DFT results

Formula & Case & Functional & Remark & Result \\
\hline
clean Cu(111) surface after addition of 13.7 O/nm² & recoil ejection of Cu from the surface, kick along the outward normal to Cu, 4 Cu-Cu and 2 Cu-O bonds to the surface, 0.93 Å below the highest atom, 0.66 nm² cell at 0 K, one trajectory at 7.974 eV recoil & r2SCAN molecular dynamics & - & ΔPE at 10.49 fs 0.75 eV; ΔPE at 22.53 fs 1.45 eV; ΔPE at 35.57 fs 2.66 eV; ΔPE at 47.34 fs 3.29 eV; ΔPE at 62.7 fs 3.65 eV; ΔPE at 79.8 fs 4.40 eV \\
Si(100)-(2×1) with Br-saturated dimers (1 Br on each dimer Si) & recoil ejection of Si from the surface, 0 K, 1.18 nm² cell, one trajectory: Si kicked outward along the normal with 17.93 eV, 4 Si-Si bonds to the surface, 3.31 Å below the topmost atom & r2SCAN molecular dynamics & - & ΔPE at 44.91 fs 9.54 eV; ΔPE at 55.17 fs 8.38 eV; ΔPE at 65.16 fs 9.30 eV; ΔPE at 75.88 fs 10.94 eV; ΔPE at 87.8 fs 12.37 eV; ΔPE at 100.85 fs 12.90 eV \\
clean Si0.5Ge0.5(100)-p(2×2) surface with buckled dimers & one impact of a neutral 50 eV Ar atom, normal impact, 0.1 Å off the highest Si site, straight-line path 0.10 Å from an Si 0.9 Å beneath the top and 1.97 Å from an Ge 3.1 Å beneath the top, slab temperature 0 K, depth zero at the host's top atom, positive beneath and negative above it & r2SCAN molecular dynamics & one trajectory, not a mean & ΔPE at 0.8 fs -0.02 eV; ΔPE at 5 fs 0.08 eV; ΔPE at 9.2 fs 0.63 eV; ΔPE at 13.4 fs 2.86 eV; ΔPE at 17.9 fs 16.16 eV; ΔPE at 20.1 fs 23.42 eV \\
hydroxylated monoclinic HfO2(001), with 7.6 bridging OH per nm², after adding 7.6 HF per nm² & one impact of a neutral 25 eV Ar atom, incident along the normal, aimed at a point 0.1 Å from the highest Hf atom, on a line that passes 0.70 Å from F at the top and 1.99 Å from H at the top, slab at 0 K, depths below the host's highest atom, negative above it & r2SCAN molecular dynamics & the total energy wasn't well conserved; one trajectory, not a mean & ΔPE at 78.7 fs 12.51 eV; ΔPE at 96.8 fs 11.28 eV; ΔPE at 113.6 fs 11.91 eV; ΔPE at 145.9 fs 11.32 eV; ΔPE at 162.1 fs 11.18 eV; ΔPE at 202.7 fs 10.26 eV \\
(101) face of α-cristobalite SiO2, hydroxylated with 4.9 single silanols per nm², then loaded with 2.5 HF per nm² & one impact of a neutral 25 eV Ar atom, perpendicular incidence, target point 0.1 Å from the highest Si, line 0.65 Å from F lying 0.4 Å above the top and 0.10 Å from Si lying 1.1 Å below the top, substrate at 0 K, depth zero at the host's highest atom and negative above it & r2SCAN molecular dynamics & the total energy wasn't well conserved; one trajectory, not a mean & ΔPE at 64.2 fs 14.00 eV; ΔPE at 104.7 fs 13.36 eV; ΔPE at 148.2 fs 12.93 eV; ΔPE at 193.2 fs 10.51 eV; ΔPE at 238.2 fs 10.26 eV; ΔPE at 278.7 fs 9.12 eV \\
bare TiN(100) & one impact of a neutral 35 eV Ar atom, incident along the normal, aimed at a point 0.1 Å from the middle of the widest gap between the top atoms, on a line that passes 1.40 Å from N at the top and 1.58 Å from N at the top, slab at 0 K, depths below the host's highest atom, negative above it & r2SCAN molecular dynamics & one trajectory, not a mean & ΔPE at 1 fs -0.03 eV; ΔPE at 6 fs -0.03 eV; ΔPE at 11 fs 0.25 eV; ΔPE at 16.1 fs 2.02 eV; ΔPE at 21.4 fs 8.48 eV; ΔPE at 26.5 fs 16.80 eV \\
Mo(110) + 0.5 ML O (3-fold hollow, 2×1) & one impact of a neutral 25 eV Xe atom, incident along the normal, on a line that passes 0.97 Å from Mo 0.1 Å below the top and 1.70 Å from Mo at the top, slab at 0 K, depths below the host's highest atom, negative above it & r2SCAN molecular dynamics & one trajectory, not a mean & ΔPE at 454.1 fs 7.86 eV; ΔPE at 580.1 fs 5.83 eV \\
bare amorphous InGaZnO4 plus 12.0 HCl/nm² & recoil ejection of Ga(OH2) from the surface, Ga(OH2) launched as a whole with 20.41 eV along the outward normal, its Ga having 4 bonds to surface O and lying 6.90 Å below the outermost atom, 1.16 nm² surface cell, T = 0 K, single trajectory & r2SCAN molecular dynamics & may be off, as the trajectory didn't conserve energy well; a learned potential made the glass & ΔPE at 78.57 fs 8.99 eV; ΔPE at 95.56 fs 9.11 eV; ΔPE at 122.76 fs 8.41 eV; ΔPE at 147.21 fs 8.83 eV; ΔPE at 165.12 fs 8.84 eV; ΔPE at 180.3 fs 8.62 eV \\
clean Al(100) surface after addition of 25.1 F/nm² & recoil ejection of F from the surface, outward normal impulse on an outermost fluorine atom bound to the surface via 2 aluminum neighbors, recoil energy 9.64 eV, one trajectory in a 1.27 nm² simulation cell at 0 K & r2SCAN molecular dynamics & the fragment may still share charge with the slab where its flight was stopped & ΔPE at 5.58 fs 1.42 eV; ΔPE at 11.89 fs 3.52 eV; ΔPE at 18.01 fs 4.86 eV; ΔPE at 26.65 fs 5.92 eV; ΔPE at 36.89 fs 6.52 eV \\
single-layer MoS2 nanosheet & one impact of a neutral 25 eV Cl atom, θ = 0° from the surface normal, impact parameters b_1 = 1.44 Å and b_2 = 1.89 Å (both top-layer S), T_slab = 0 K, depth = 0 at the topmost host atom, negative above & r2SCAN molecular dynamics & the total energy wasn't well conserved; one trajectory, not a mean & ΔPE at 0.8 fs -0.28 eV; ΔPE at 6.1 fs -0.43 eV; ΔPE at 11.5 fs -0.39 eV; ΔPE at 16.9 fs 0.96 eV; ΔPE at 22.6 fs 6.38 eV; ΔPE at 25.5 fs 9.84 eV \\
W(110) + 0.5 ML O (3-fold hollow, 2×1) & recoil ejection of W from the surface, kick along the outward normal to W, 10 W-W and 2 W-O bonds to the surface, 1.14 Å below the highest atom, 1.13 nm² cell at 0 K, one trajectory at 14.23 eV recoil & r2SCAN molecular dynamics & - & ΔPE at 139.83 fs 11.27 eV; ΔPE at 184.65 fs 11.87 eV; ΔPE at 244.14 fs 11.56 eV; ΔPE at 313.14 fs 11.86 eV \\
fluorinated MgO(111), with 13.1 bridging F per nm² & recoil ejection of Mg from the surface, Mg given 16.58 eV along the outward surface normal, 3 Mg-O and 3 Mg-F bonds to the rest of the surface, Δz = 0.96 Å below the highest atom, 0.91 nm² cell, 0 K, single run & r2SCAN molecular dynamics & - & ΔPE at 37.94 fs 9.74 eV; ΔPE at 45.22 fs 10.72 eV; ΔPE at 55.34 fs 11.59 eV; ΔPE at 66.87 fs 11.80 eV; ΔPE at 77.29 fs 12.09 eV \\
rearranged form of amorphous Al2O3 with F, then modified (O replaced by 2 F: 5.4 per nm²) & recoil ejection of AlF from the surface, kick along the outward normal to the group AlF as a whole with ligands that it shared with its neighbours, which has 1 Al-O, 3 Al-F and 1 F-Al bonds to the surface and whose Al lies 2.14 Å below the highest atom, 1.11 nm² cell at 0 K, one trajectory after a recoil of 13.33 eV & r2SCAN molecular dynamics & a learned potential made the glass & ΔPE at 7.3 fs 1.96 eV; ΔPE at 14.97 fs 3.84 eV; ΔPE at 24.33 fs 5.43 eV; ΔPE at 35.51 fs 6.56 eV; ΔPE at 50.03 fs 7.23 eV; ΔPE at 70.38 fs 7.54 eV \\
β-Si3N4(0001) with 6.0 NH2 and 6.0 NH per nm², after 4.0 exchanges per nm² of NH2 for F & one impact of a neutral 25 eV Ar atom, incident along the normal, aimed at a point 0.1 Å from the highest Si atom, on a line that passes 0.54 Å from H 0.8 Å above the top and 0.95 Å from N at the top, slab at 0 K, depths below the host's highest atom, negative above it & r2SCAN molecular dynamics & the total energy wasn't well conserved; one trajectory, not a mean & ΔPE at 184.4 fs 8.01 eV; ΔPE at 265.3 fs 5.77 eV \\
bare NiSi(010), in the setting Pnma, whose b is the shortest axis & recoil ejection of Si from the surface, kick 25° from the outward normal at a random open azimuth to the Si atom, which has 4 Si-Ni and 1 Si-Si bonds to the surface and lies 0.01 Å below the highest atom, 1.13 nm² cell at 0 K, one trajectory after a recoil of 9.137 eV & r2SCAN molecular dynamics & - & ΔPE at 71.06 fs 5.39 eV; ΔPE at 90.51 fs 5.83 eV; ΔPE at 113 fs 6.03 eV \\